Simulation summary

formula & symmetry & system & theory & remark & result \\
\hline
bare TiN(100) & - & Cl atom (bonded to Ti of the surface; one of 2 alike) of intact adsorbed SOCl2, coverage 0.86 per nm² & r²SCAN ΔSCF on r²SCAN+rVV10 geometries & not checked against measurements; partly dissociated, with a bond stretched by over 18%; at best metastable, as a reacted form is lower & BE(Cl 2p3/2) + Φ(adsorbate-free surface) − BE(Cl 2p3/2, Cl bonded to S in SOCl$_2$ gas) -5.47 eV; Cl 2p3/2 BE shift, initial-state part (adsorbate-free surface WF added, reference: Cl bonded to S in gas-phase SOCl$_2$) -2.83 eV; Cl 2p3/2 BE shift due to final-state effects, referenced to Cl bound to S in SOCl$_2$ vapor (WF of the adsorbate-free surface added to the BE) -2.64 eV \\
beta-Si3N4 & P63/m & S on N's site, charge -3, C1 but nearly Cs symmetry, atom: the defect's S, with 2 Si and 1 N as neighbours & RPBE at r²SCAN's lattice & - & Einstein frequency along the stiffest axis (all other atoms fixed) 398 cm-1 \\
wz-AlN:Ga,Gd with 4.17% Ga and 4.17% Gd as percentages of all cation sites & - & σ = 0, Al$_{44}$Ga$_2$Gd$_2$N$_{48}$ SQS (one configuration), homogeneous P reversal, wurtzite → h-BN-like → inverted wurtzite & DFT (r2SCAN) & not checked against measurements & energy barrier for polarization reversal 256.2 meV per formula unit; energy offset of the reversed-polarization state from the starting state, without dopant migration 0.9 meV per formula unit \\
amorphous Ga-Zn oxide (Ga:Zn = 1:5) & - & O atom (bonded to 1 Ga and 2 Zn; to 1 Ga and 3 Zn without the defect; 3.37 Å from the defect) at an O vacancy (charge +2; the missing O was bonded to 4 Zn; nearest metals Zn at 2.0 Å, Zn at 2.2 Å, Zn at 2.6 Å, Zn at 2.9 Å and Zn at 3.3 Å) & LAK on r²SCAN geometries & such values missed their lab check; a learned potential made the glass; the sign means little, as η is near 1 & ¹⁷O C_Q 4.46 MHz \\